hexagonal Na3NiAu2Bi3 (space group P-62m, No. 189) (slab: large) was studied in DFT-r2SCAN (remark: +0.19 eV on another face), where its r2SCAN adsorption energy of H relative to that of CO equals 1.23 eV.